Computed values

A C interstitial in diamond cubic silicon (Fd3̄m) (charge -1, spin 1/2, about Cs symmetry, nucleus: Si with 4 Si at 2.36 to 2.44 Å, 5.72 Å from the atom with the most spin) was studied in PBEsol on HSE06 geometries (remark: the isotropic part lacks core polarization), where its isotropic ²⁹Si hyperfine coupling a equals -65.4 MHz and its axial ²⁹Si hyperfine coupling b (A∥ = a + 2b) equals -3.27 MHz. Within HSE, a vacancy of Si in 4H-SiC (P63mc) (4H polytype, charge -2, spin 1, on the quasi-cubic site of Si, about Cs symmetry, nucleus: Si with 4 C at 1.82 to 1.91 Å, 3.68 Å from the atom with the most spin, mean of 4 alike) (remark: not fully relaxed; the isotropic part lacks core polarization) is found to have an isotropic ²⁹Si hyperfine coupling a of 13.8 MHz and an axial ²⁹Si hyperfine coupling b (A∥ = a + 2b) of 0.32 MHz. Zr on Si's site in β-Si3N4 (P63/m) (charge -1, spin 1/2, about Cs symmetry, nucleus: Si with 4 N at 1.65 to 1.75 Å, 3.06 Å from the atom with the most spin, mean of 2 alike) was studied in r2SCAN on HSE06 geometries (remark: the isotropic part lacks core polarization), where its isotropic ²⁹Si hyperfine coupling a equals -55.5 MHz and its axial ²⁹Si hyperfine coupling b (A∥ = a + 2b) equals -2.71 MHz. Within HSE, a complex of a F-for-O substitution and a Si vacancy in low quartz (silica) (charge 0, spin 1/2, about C1 symmetry, nucleus: Si with 4 O at 1.61 to 1.65 Å, 1.65 Å from the atom with the most spin) (remark: the isotropic part lacks core polarization) is found to have an isotropic ²⁹Si hyperfine coupling a of 43.7 MHz and an axial ²⁹Si hyperfine coupling b (A∥ = a + 2b) of -1.25 MHz.